Relaxed structures from a DFT study of ZrCp(NMe2)3 adsorbed on a free monolayer of MoS2

They can include metastable forms and reference structures, such as a clean host or a free molecule. Learned potentials proposed many of the starting structures, and made any amorphous part.

A slab (C11H23Mo16N3S32Zr), relaxed in r2SCAN+rVV10 with the first atom held:
86
Lattice="12.6927 0 0 -6.3464 10.9922 0 0 0 27" pbc="T T F"
S 1.587 0.916 5
S 4.76 0.917 4.999
S 7.935 0.917 5.001
S 11.105 0.919 4.997
S 0 3.666 5
S 3.175 3.665 4.999
S 6.348 3.666 4.999
S 9.523 3.667 5.002
S -1.585 6.412 5.004
S 1.587 6.415 5.002
S 4.761 6.414 5.002
S 7.934 6.414 5
S -3.172 9.161 4.999
S 0.002 9.16 5.002
S 3.171 9.159 4.999
S 6.348 9.159 4.998
Mo 4.758 10.077 6.548
Mo 0.001 1.832 6.554
Mo 3.174 1.833 6.556
Mo 6.348 1.832 6.554
Mo 9.521 1.835 6.557
Mo -1.585 4.582 6.561
Mo 1.59 4.581 6.554
Mo 4.761 4.581 6.555
Mo 7.936 4.582 6.554
Mo -3.172 7.329 6.556
Mo 0 7.329 6.559
Mo 3.174 7.329 6.557
Mo 6.348 7.329 6.557
Mo -4.759 10.076 6.555
Mo -1.585 10.078 6.554
Mo 1.588 10.077 6.557
S 1.587 0.916 8.112
S 4.761 0.917 8.111
S 7.934 0.919 8.113
S 11.106 0.913 8.109
S 0.008 3.662 8.104
S 3.175 3.665 8.112
S 6.347 3.663 8.105
S 9.518 3.668 8.116
S -1.589 6.416 8.117
S 1.587 6.412 8.114
S 4.762 6.413 8.113
S 7.937 6.412 8.114
S -3.169 9.163 8.107
S 0 9.162 8.114
S 3.176 9.162 8.111
S 6.341 9.164 8.106
H -4.71 8.601 10.336
H -1.502 2.813 10.378
H -0.52 5.049 10.503
H 6.406 5.275 10.604
H 7.789 2.992 10.763
H 6.85 7.438 11.03
H -2.369 8.666 11.141
C 7.683 8.098 11.269
C 10.831 2.946 11.411
H 9.928 2.346 11.527
C 6.73 4.795 11.516
C -0.896 5.112 11.535
C 7.455 3.588 11.6
N -2.107 4.333 11.713
H -1.065 6.171 11.749
N -3.904 7.381 11.857
H 7.312 8.891 11.939
H -1.084 2.522 12.066
C -2.802 8.303 12.086
H -0.089 4.764 12.199
Zr 9.024 5.419 12.535
H -3.14 9.188 12.648
H -2.008 7.834 12.672
C 6.51 5.269 12.832
C 7.686 3.311 12.968
H 5.994 6.179 13.101
H 8.228 2.465 13.364
C 7.095 4.347 13.732
H -1.414 4.226 14.376
N -2.79 5.805 14.365
H -4.074 7.429 14.718
H 7.101 4.425 14.808
C -1.844 4.961 15.059
C -3.363 6.793 15.253
H -1.021 5.553 15.488
H -2.587 7.448 15.678
H -2.312 4.416 15.895
H 8.799 6.332 16.102

A slab (C11H23Mo16N3S32Zr), relaxed in r2SCAN+rVV10 with the first atom held:
86
Lattice="12.6927 0 0 -6.3464 10.9922 0 0 0 27" pbc="T T F"
S 1.587 0.916 5
S 4.766 0.916 5.004
S 7.938 0.917 5.006
S 11.109 0.917 5.007
S 0.005 3.665 5.006
S 3.176 3.664 5.005
S 6.35 3.665 5.004
S 9.524 3.665 5.005
S -1.579 6.412 5.003
S 1.592 6.412 5.006
S 4.762 6.411 5.004
S 7.937 6.415 4.999
S -3.167 9.162 5.001
S 0.005 9.161 5.006
S 3.177 9.161 5.007
S 6.346 9.162 5
Mo 0.005 1.833 6.559
Mo 3.177 1.83 6.557
Mo 6.352 1.834 6.56
Mo 9.523 1.835 6.563
Mo -1.582 4.581 6.56
Mo 1.591 4.58 6.563
Mo 4.764 4.578 6.56
Mo 7.937 4.584 6.557
Mo -3.167 7.33 6.555
Mo 0.006 7.329 6.56
Mo 3.177 7.328 6.561
Mo 6.35 7.332 6.555
Mo -4.758 10.072 6.553
Mo -1.583 10.077 6.56
Mo 1.59 10.078 6.562
Mo 4.765 10.076 6.562
S 1.591 0.906 8.103
S 4.764 0.917 8.114
S 7.937 0.918 8.118
S 11.112 0.919 8.117
S 0.004 3.664 8.118
S 3.177 3.659 8.117
S 6.352 3.667 8.116
S 9.521 3.67 8.118
S -1.581 6.414 8.113
S 1.592 6.413 8.118
S 4.767 6.411 8.113
S 7.938 6.422 8.103
S -3.173 9.16 8.118
S 0.003 9.161 8.117
S 3.176 9.161 8.115
S 6.355 9.159 8.12
H 3.066 0.613 10.516
H -3.241 6.777 10.495
H 1.063 1.89 10.553
H 7.488 5.438 10.567
H 4.465 7.78 10.623
H 4.442 10.459 10.6
H -0.419 1.229 11.251
H 5.995 6.062 11.273
C 0.658 1.311 11.396
C 7.075 6.012 11.41
C -3.582 7.216 11.445
N 1.284 0.01 11.493
C 2.727 0.166 11.463
N 7.665 7.33 11.493
H -3.094 8.189 11.549
C 4.57 8.422 11.485
C 4.556 9.833 11.473
H -3.105 10.201 11.573
Zr 6.927 9.159 12.194
H 3.082 0.821 12.274
H 0.839 1.918 12.299
H 7.28 5.419 12.317
H -3.199 6.574 12.254
C 4.766 7.998 12.822
C 4.742 10.284 12.803
H 11.139 0.32 13.126
H 4.838 6.975 13.162
C 4.868 9.148 13.637
N -4.709 9.166 13.973
H 1.627 0.263 14.175
H 8.045 7.078 14.168
H 5.028 9.159 14.705
C -4.52 7.977 14.774
C -4.559 10.359 14.778
H -3.512 7.949 15.214
H -3.552 10.422 15.215
H 7.457 7.924 15.613
H -5.274 10.384 15.618
